[optB88-vdW//r²SCAN+rVV10] amorphous SiO2 with 4.1 OH per nm², HfCl4 adsorbed on a full inhibitor layer of 1,2,4-triazole (bound by triazole + OH* → C2H2N3* + H2O; 3.4 per nm²), less one molecule per cell,, 1.45 nm² cell (remark: not checked against measurements; one patch of a glass that a learned potential made; the slab has a lower form): energy change on adsorption of the intact molecule (negative if bound) = -1.65 eV
[rev-vdW-DF2 on r²SCAN+rVV10 geometries] amorphous SiO₂ with one OH group per six Si atoms (Si₃₆O₇₅H₆ model), one Ar atom, lowest-energy site in one cell, centered 3.38 Å from the nearest atom of the pristine glass, shortest contact Ar–O 3.40 Å (remark: not checked against measurements; the glass is a bond-switching model): E(host + dissolved gas) − E(host) − E(free gas) = -0.28 eV